wurtzite gallium phosphide [P63mc, no. 186] | GGA-PBE (remark: doubtful: it includes the strain energy of another functional's geometry) | total energy per atom referenced to the zinc-blende (B3) structure 10.80 meV/atom
B1 gallium arsenide | GGA-PBE (remark: doubtful: it includes the strain energy of another functional's geometry) | total energy per atom referenced to the zinc-blende (B3) structure 327.2 meV/atom